Computed values

| compound | space group | case | theory | remark | m_e* [m_e] | experiment |
|---|---|---|---|---|---|---|
| InO8Sc3Zn2 | R-3m, rhombohedral | - | r2SCAN meta-GGA | - | 0.36 | - |
| CLiNS | P63mc, hexagonal | - | DFT (PBEsol) | doubtful | 0.87 | - |
| ordered Ga0.125Al0.875P | Pm, monoclinic | ε_[010] = -1%, uniaxial | LAK | - | 0.35 | - |
| Ag3InLi4S4 | P-43m, cubic | - | DFT (PBEsol) | - | 0.66 | - |
| GaN | P63/mmc, hexagonal | - | rev-vdW-DF2 | - | 0.19 | GaN (P63mc): electron mass 0.2 m_e |
| gamma-N4Sn3 | - | pressurized to 6 GPa | DFT-LDA | - | 0.14 | - |
| KScSn2O6 | Amm2 | - | revTPSS | - | 0.22 | - |
| Li3PS4 | I-42m | -0.75% biaxial strain in the (110) plane | DFT (PBE) | doubtful | 1.14 | - |
| Ba2O6TiZr | Amm2, orthorhombic | - | DFT (PBE) | - | 0.64 | - |
| Hf2O8SiZr | Amm2, orthorhombic | in the Hf2ZrTiO8 lattice | DFT (PBE) | - | 1.05 | - |
| BaCa7Zn4S12 | Pm | - | DFT (PBEsol) | - | 0.52 | - |
| In6SSe5 | - | two-dimensional crystal, uniaxial ε = -2% along the shortest lattice translation | PBE+D3(BJ) | - | 0.19 | - |
| GeN4Si2 | Cc, monoclinic | (001) biaxial strain, ε = -1% | GFN1-xTB (tight binding) | - | 0.72 | - |
| MoNa2O6Sn | R-3, rhombohedral | - | r2SCAN meta-GGA | doubtful | 1.13 | - |
| GaNbO4 | Pmc21 | +2.25% shear strain between [100] and [010] | DFT (PBE) | doubtful | 2.33 | - |
| Cd3ZnSe2Te2 | Cm | -3% uniaxial strain along [001], other dimensions held | GLLB-SC | - | 0.09 | - |